Relaxed structures from a DFT study of the aqueous oxidation of the Ga-P bond of Ga(OH)2(H2O)-PH2 (a cluster model of GaP) by Cl2; 3 further explicit waters, multistep oxidation

They can include metastable forms and fragments. Learned potentials proposed many of the starting structures.

An intermediate (2 Cl, 1 Ga, 12 H, 6 O and 1 P atoms, singlet), relaxed in B3LYP-D4 in a continuum of water:
22
pbc="F F F"
O 0.889 1.599 -0.235
Ga 0.707 -0.285 -0.301
O 1.331 -0.74 -2.005
O -0.114 -0.258 1.581
P -1.856 -0.008 -1.217
Cl -1.617 1.409 -2.818
Cl -2.6 -1.877 0.796
O 2.49 -0.706 0.666
O 0.274 -2.326 -0.093
O -0.577 2.343 1.816
H 0.885 1.994 -1.119
H 1.545 0.058 -2.509
H -0.343 0.683 1.842
H -0.966 -0.761 1.602
H -2.595 -0.944 -1.962
H -2.899 0.678 -0.571
H 3.264 -0.296 0.242
H 2.521 -0.435 1.6
H -0.673 -2.47 0.165
H 0.393 -2.777 -0.947
H -0.01 2.296 0.994
H -0.049 2.823 2.473

The products' complex (2 Cl, 1 Ga, 12 H, 6 O and 1 P atoms, singlet), relaxed in B3LYP-D4 in a continuum of water:
22
pbc="F F F"
O -1.484 -1.442 1.157
Ga 0.068 0.125 -1.886
O 0.563 -0.975 -0.375
O -1.513 -0.526 -2.556
P 2.971 1.557 0.735
Cl -0.273 2.166 -1.122
Cl 1.795 0.012 -3.248
O -3.376 -0.745 -0.604
O -0.076 0.422 2.79
O 2.254 0.29 1.154
H -2.263 -1.198 0.582
H -0.644 -0.206 2.3
H -3.755 0.135 -0.457
H -1.397 -1.373 -3.014
H 2.311 2.737 1.117
H 3.15 1.674 -0.654
H -2.745 -0.636 -1.364
H -1.629 -2.357 1.444
H 1.249 -0.533 0.22
H 0.76 0.423 2.28
H 4.26 1.669 1.282
H -0.225 -1.219 0.22
